Computed values

* Sc3OsC4 (Immm), r²SCAN geometry, a < b < c setting: PBEsol + Boltzmann transport with a constant mean free path (remark: not checked against measurements) three-axis-averaged transverse orbital Δρ/ρ(0) at Bℓ = 100 T nm (ℓ the mean free path) 0.92 %, three-axis-averaged transverse orbital Δρ/ρ(0) at Bℓ = 1000 T nm (ℓ the mean free path) 37 %, orbital Δρ∥/ρ0 averaged over three axes at Bℓ = 100 T·nm 0.33 %, orbital Δρ∥/ρ0 averaged over three axes at Bℓ = 1000 T·nm 6.4 %
* pristine AlN (10-10) facet, F atom (in F3S; bonded to S; one of 3 alike) of reacted SF6 (split into F3S (on N) and 3 × F (on Al)), 1.08 nm⁻² coverage: r2SCAN on r2SCAN+rVV10 geometries (remark: other products may be lower; less sure, as electrons probably drifted into a level that the hole pulls down) final-state Bader charge of F, including the core-hole charge 0.01 e, increase in the adsorbate's Bader electron population with the core hole (an overestimate of the charge transfer) 0.54
* gaseous Hf(OEt), name: ethoxohafnium: ωB97X-D3(BJ) interatomic distance d(Hf-O) 1.874 Å
* monoclinic Ga2O3, Te-for-O substitution, O site, CN = 3 (Ga), d_avg = 1.91 Å, M = 0 μB (q = +4), 1 μB (q = +3): HISS (remark: the same atoms are lower as another defect; a lower electronic state was found; one charge is never the lowest (negative U); one vibration describes it poorly; an unsure charge correction; from an extrapolated curve; such barriers missed their lab check, and real ones can be far lower) electron capture barrier Eb (classical, CCD, initial charge state q = +4) 0.06 eV, Marcus barrier for electron capture in charge state +4 0.03 eV
* gas-phase dissociative electron attachment e⁻ + GeMe3(NMe2) → GeMe2(NMe2) + CH3⁻: ωB97M-V//ωB97X-D3(BJ) (remark: not checked against measurements) thermochemical threshold at 0 K 3.24 eV
* the reaction CH3CH2CH2C* → CH3CH2CHC* + H* on Al/Sc-terminated Al3Sc(111): harmonic transition-state theory on RPBE//rev-vdW-DF2 log10 of the rate constant of the forward reaction in s⁻¹ at 200 °C 8.3, log10 of the rate constant of the forward reaction in s⁻¹ at 300 °C 9.2, log10 of the rate constant of the forward reaction in s⁻¹ at 400 °C 9.9, log10 kb (s⁻¹ per site, unit coverages) at 300 °C 5.5
* Sn-substituted Pca2₁ ZrO2, 3.12% of cation sites, fully relaxed, one Zr31SnO64 special quasirandom structure (SQS), single-domain, x_1 along the long axis and x_3 along P, with P referenced to fluorite: DFT (LDA) (remark: not checked against measurements) piezoelectric modulus e33 -1.86 C/m2, piezoelectric modulus e31 -1.40 C/m2, piezoelectric modulus e32 -1.76 C/m2, piezoelectric modulus e15 -0.21 C/m2, piezoelectric modulus e24 0.73 C/m2
* gas-phase reaction Hf(SiMe3)(OMe)3 → Hf(OMe)3 + SiMe3: a collision-limit estimate on CCSD(T)//PBE0-D3(BJ) (remark: not checked against measurements) log10 of the upper limit to the high-pressure-limit rate constant (s⁻¹) at 200 °C -9.0, log10 of the upper limit to the high-pressure-limit rate constant (s⁻¹) at 300 °C -3.8, log10 of the upper limit to the high-pressure-limit rate constant (s⁻¹) at 400 °C -0.2